{"compound": "neutral B atom interacting with a neutral Pd atom in vacuum", "system": "lowest-energy spin-unrestricted solution found", "method": "scalar-relativistic r²SCAN", "net number of unpaired spins (0.125 Å apart)": 3, "net number of unpaired spins (0.15 Å apart)": 3, "net number of unpaired spins (0.2 Å apart)": 1, "net number of unpaired spins (0.25 Å apart)": 1, "net number of unpaired spins (0.3 Å apart)": 1, "net number of unpaired spins (0.35 Å apart)": 1}
{"compound": "neutral B atom interacting with a neutral Ti atom in vacuum", "system": "lowest-energy spin-unrestricted solution found", "method": "scalar-relativistic Hartree-Fock", "remark": "unlike r2SCAN's", "net number of unpaired spins (0.15 Å apart)": 1, "net number of unpaired spins (0.2 Å apart)": 1, "net number of unpaired spins (1.5 Å apart)": 5, "net number of unpaired spins (1.6 Å apart)": 5}
{"compound": "neutral Rb atom interacting with a neutral Zr atom in vacuum", "system": "lowest-energy spin-unrestricted solution found", "method": "scalar-relativistic LDA", "remark": "unlike r2SCAN's", "net number of unpaired spins (0.6 Å apart)": 1, "net number of unpaired spins (0.7 Å apart)": 1, "net number of unpaired spins (1 Å apart)": 1}
{"compound": "an isolated pair of neutral Cu and Nb atoms", "system": "lowest electronic state found, spin-unrestricted", "method": "scalar-relativistic r²SCAN", "net number of unpaired spins (2.2 Å apart)": 4}
{"compound": "neutral Ru atom interacting with a neutral Cs atom in vacuum", "system": "lowest-energy spin-unrestricted solution found", "method": "scalar-relativistic LDA", "remark": "unlike r2SCAN's", "net number of unpaired spins (2.4 Å apart)": 1}
{"compound": "neutral Ti atom interacting with a neutral Ni atom in vacuum", "system": "lowest-energy spin-unrestricted solution found", "method": "scalar-relativistic r²SCAN", "net number of unpaired spins (0.8 Å apart)": 2, "net number of unpaired spins (0.9 Å apart)": 2, "net number of unpaired spins (1 Å apart)": 2, "net number of unpaired spins (1.1 Å apart)": 2, "net number of unpaired spins (1.2 Å apart)": 2, "net number of unpaired spins (1.3 Å apart)": 2}
{"compound": "neutral Co atom interacting with a neutral Mo atom in vacuum", "system": "lowest-energy spin-unrestricted solution found", "method": "scalar-relativistic LDA", "remark": "unlike r2SCAN's", "net number of unpaired spins (0.6 Å apart)": 3}
{"compound": "an isolated pair of neutral Se and Y atoms", "system": "lowest electronic state found, spin-unrestricted", "method": "scalar-relativistic Hartree-Fock", "remark": "unlike r2SCAN's", "net number of unpaired spins (0.35 Å apart)": 3, "net number of unpaired spins (1.5 Å apart)": 1}
{"compound": "neutral Tc atom interacting with a neutral Ir atom in vacuum", "system": "lowest-energy spin-unrestricted solution found", "method": "scalar-relativistic r²SCAN", "net number of unpaired spins (1.5 Å apart)": 2, "net number of unpaired spins (1.6 Å apart)": 2, "net number of unpaired spins (1.8 Å apart)": 2, "net number of unpaired spins (2 Å apart)": 4}
{"compound": "an isolated pair of neutral Rh and Ta atoms", "system": "lowest electronic state found, spin-unrestricted", "method": "scalar-relativistic Hartree-Fock", "remark": "unlike r2SCAN's", "net number of unpaired spins (0.35 Å apart)": 0.00, "net number of unpaired spins (0.8 Å apart)": 4, "net number of unpaired spins (0.9 Å apart)": 4, "net number of unpaired spins (1 Å apart)": 4, "net number of unpaired spins (1.2 Å apart)": 2}
{"compound": "neutral W atom interacting with a neutral Hg atom in vacuum", "system": "lowest-energy spin-unrestricted solution found", "method": "scalar-relativistic r²SCAN", "net number of unpaired spins (0.45 Å apart)": 0.00, "net number of unpaired spins (0.5 Å apart)": 2, "net number of unpaired spins (0.6 Å apart)": 2, "net number of unpaired spins (0.8 Å apart)": 4, "net number of unpaired spins (0.9 Å apart)": 4, "net number of unpaired spins (1 Å apart)": 4}
{"compound": "neutral Fe atom interacting with a neutral Sr atom in vacuum", "system": "lowest-energy spin-unrestricted solution found", "method": "scalar-relativistic r²SCAN", "remark": "spin-contaminated, so the true ground state's may differ", "net number of unpaired spins (0.6 Å apart)": 0.00, "net number of unpaired spins (0.7 Å apart)": 0.00, "net number of unpaired spins (2 Å apart)": 2, "net number of unpaired spins (2.2 Å apart)": 2}
{"compound": "neutral Y atom interacting with a neutral Au atom in vacuum", "system": "lowest-energy spin-unrestricted solution found", "method": "scalar-relativistic r²SCAN", "net number of unpaired spins (1.4 Å apart)": 2, "net number of unpaired spins (1.5 Å apart)": 2, "net number of unpaired spins (1.6 Å apart)": 2}
{"compound": "neutral Al atom interacting with a neutral Pt atom in vacuum", "system": "lowest-energy spin-unrestricted solution found", "method": "scalar-relativistic r²SCAN", "net number of unpaired spins (1.2 Å apart)": 1, "net number of unpaired spins (1.3 Å apart)": 1, "net number of unpaired spins (1.4 Å apart)": 1, "net number of unpaired spins (1.5 Å apart)": 1, "net number of unpaired spins (1.6 Å apart)": 1, "net number of unpaired spins (1.8 Å apart)": 1}
{"compound": "neutral Zr atom interacting with a neutral Tl atom in vacuum", "system": "lowest-energy spin-unrestricted solution found", "method": "scalar-relativistic r²SCAN", "net number of unpaired spins (0.35 Å apart)": 1, "net number of unpaired spins (0.4 Å apart)": 3, "net number of unpaired spins (0.45 Å apart)": 7, "net number of unpaired spins (0.5 Å apart)": 3, "net number of unpaired spins (0.6 Å apart)": 3, "net number of unpaired spins (0.7 Å apart)": 3}
{"compound": "neutral Zr atom interacting with a neutral Hg atom in vacuum", "system": "lowest-energy spin-unrestricted solution found", "method": "scalar-relativistic r²SCAN", "net number of unpaired spins (1.5 Å apart)": 4, "net number of unpaired spins (1.6 Å apart)": 4, "net number of unpaired spins (1.8 Å apart)": 4, "net number of unpaired spins (2 Å apart)": 4, "net number of unpaired spins (2.2 Å apart)": 4, "net number of unpaired spins (2.4 Å apart)": 4}